First-principles data

When Co at the (11-21)[1-100] symmetric tilt grain boundary in hcp Ru (one solute atom per 0.84 nm²) is calculated with DFT (PBEsol) (remark: only its sign in r2SCAN was checked against measurements), the solute-induced change in the work of separation per solute atom in the Rice-Wang model, lowest-energy site on either fracture surface (negative = embrittling) is -0.29 eV.